Calculated properties

Calculations on bismuth incorporated on the zirconium sublattice (BiZr) (site 1 of 2) in Zr3TiO8 in Cmmm, no. 65 (sublattice concentration 1/6) with AM05 (remark: doubtful) yield a total spin magnetic moment of the cell of 0.414 μ_B and a highest spin magnetic moment among all atomic sites of 0.081 μ_B.
Calculations on neutral copper on the selenium site (CuSe) (site 2 of 2) in YScCu2O2Se2 in P4mm, no. 99 (supercell of 32 atoms) with r2SCAN yield a total spin magnetic moment of the cell of 1 μ_B and a highest spin magnetic moment among all atomic sites of 0.081 μ_B.
With r2SCAN, we obtain for Te substituting for P in MgP2H10O10 in P-1 (1 in 4) a total spin magnetic moment of the cell of 1 μ_B and a highest spin magnetic moment among all atomic sites of 0.189 μ_B.
With r2SCAN, we obtain for hafnium incorporated on the cadmium sublattice (HfCd) in zinc blende cadmium telluride (sublattice concentration 1/16) (remark: doubtful: the moment doesn't fit the electron count, so bands are partly filled on this k-mesh) a total spin magnetic moment of the cell of 1.75 μ_B and a highest spin magnetic moment among all atomic sites of 0.913 μ_B.
Calculations on Fe substituting for Ge in NaGaGeS4 in I-4 (1 in 4) with TASK yield a total spin magnetic moment of the cell of 4 μ_B and a highest spin magnetic moment among all atomic sites of 3.376 μ_B.
Calculations on hafnium incorporated on the vanadium sublattice (Hf(V)) in dreyerite (bismuth vanadate) (25% Hf-doped) with PBEsol (remark: doubtful) yield a total spin magnetic moment of the cell of 0.221 μ_B and a highest spin magnetic moment among all atomic sites of 0.026 μ_B.
With DD-PBE0, we obtain for a neutral Zn vacancy in CdZn2S3 in Imm2 (30-atom cell) (remark: doubtful) a total spin magnetic moment of the cell of 0.500 μ_B and a highest spin magnetic moment among all atomic sites of 0.290 μ_B.
With PBEsol, we obtain for iron incorporated on the copper sublattice (FeCu) in stannite Cu2HgSnTe4 (sublattice concentration 1/8) (remark: doubtful: the moment doesn't fit the electron count, so bands are partly filled on this k-mesh) a total spin magnetic moment of the cell of 3.222 μ_B and a highest spin magnetic moment among all atomic sites of 2.776 μ_B.
Calculations on As substituting for O (1-fold site) in tetragonal PbTiO3 in P4mm (1 in 18) with Hartree-Fock (remark: doubtful: the cell isn't fully relaxed) yield a total spin magnetic moment of the cell of 1 μ_B and a highest spin magnetic moment among all atomic sites of 0.458 μ_B.
With WC, we obtain for Bi substituting for Ti in K2TiS3 in C2/c (1 in 4) (remark: doubtful) a total spin magnetic moment of the cell of 0.333 μ_B and a highest spin magnetic moment among all atomic sites of 0.033 μ_B.
Calculations on O substituting for F (site 1 of 3) in ZnVF5 in C2/c (5% O) with PBEsol yield a total spin magnetic moment of the cell of 7 μ_B and a highest spin magnetic moment among all atomic sites of 1.552 μ_B.
Calculations on sodium incorporated on the lithium sublattice (NaLi) in K2Li2RhO4 in C2/m, no. 12 (12.5% Na-doped) with PBE0 yield a total spin magnetic moment of the cell of 4 μ_B and a highest spin magnetic moment among all atomic sites of 0.627 μ_B.
Calculations on W substituting for Ge (site 2 of 2) in 4H-Ge in P63/mmc (1 in 32) with r2SCAN yield a total spin magnetic moment of the cell of 2 μ_B and a highest spin magnetic moment among all atomic sites of 1.297 μ_B.
Calculations on hafnium incorporated on the scandium sublattice (HfSc) in MgScCrS4 in Imma, no. 74 (sublattice concentration 1/4) with TM (remark: doubtful: the moment doesn't fit the electron count, so bands are partly filled on this k-mesh) yield a total spin magnetic moment of the cell of 12.56 μ_B and a highest spin magnetic moment among all atomic sites of 3.040 μ_B.
With r2SCAN, we obtain for carbon incorporated on the oxygen sublattice (CO) (4-fold site) in fergusonite yttrium niobate in C2/c, no. 15 (sublattice concentration 1/16) a total spin magnetic moment of the cell of 2 μ_B and a highest spin magnetic moment among all atomic sites of 1.057 μ_B.
Calculations on As substituting for Se in RbFeSe2 in C2/c (1 in 16) with PBEsol (remark: doubtful: the moment doesn't fit the electron count, so bands are partly filled on this k-mesh) yield a total spin magnetic moment of the cell of 0.651 μ_B and a highest spin magnetic moment among all atomic sites of 2.727 μ_B.
Calculations on a neutral Ni-on-Mg antisite (site 1 of 3) in Mg5Ni3O8 in R-3m (32-atom cell) with TASK yield a total spin magnetic moment of the cell of 14 μ_B and a highest spin magnetic moment among all atomic sites of 1.659 μ_B.
With Hartree-Fock, we obtain for copper incorporated on the cadmium sublattice (CuCd) (site 4 of 4) in Cd2HgS3 in Cm, no. 8 (sublattice concentration 1/12) (remark: doubtful) a total spin magnetic moment of the cell of 1 μ_B.
With rVV10, we obtain for a neutral iodine self-interstitial (I(i)) in iodine (I) in P2/c, no. 13 (supercell of 32 atoms) (remark: doubtful: the moment doesn't fit the electron count, so bands are partly filled on this k-mesh) a total spin magnetic moment of the cell of 0.582 μ_B and a highest spin magnetic moment among all atomic sites of 0.067 μ_B.
Calculations on neutral tungsten on the tellurium site (WTe) (site 3 of 3) in W3MoS5Te3 in Cm, no. 8 (supercell of 24 atoms) with PBEsol (remark: doubtful) yield a total spin magnetic moment of the cell of 0.428 μ_B and a highest spin magnetic moment among all atomic sites of 0.270 μ_B.
With r2SCAN, we obtain for neutral tellurium on the gallium site (TeGa) (next to 3 Se and 1 Te) in Ga2Se2Te in Cc, no. 9 (supercell of 40 atoms) a total spin magnetic moment of the cell of 1 μ_B and a highest spin magnetic moment among all atomic sites of 0.216 μ_B.
Calculations on tin incorporated on the manganese sublattice (SnMn) in Ca3MnNiO6 in R-3c, no. 167 (sublattice concentration 1/4) with PBEsol (remark: not the ground state) yield a total spin magnetic moment of the cell of 17 μ_B and a highest spin magnetic moment among all atomic sites of 2.418 μ_B.
Calculations on palladium incorporated on the zinc sublattice (PdZn) in B3 zinc oxide (sublattice concentration 1/16) with AM05 yield a total spin magnetic moment of the cell of 2.031 μ_B and a highest spin magnetic moment among all atomic sites of 1.152 μ_B.
Calculations on a neutral indium vacancy (VIn) (site 1 of 2) in CsKIn2I4 in P2/m, no. 10 (supercell of 32 atoms) with LDA (remark: doubtful) yield a total spin magnetic moment of the cell of 0.000 μ_B and a highest spin magnetic moment among all atomic sites of 0.000 μ_B.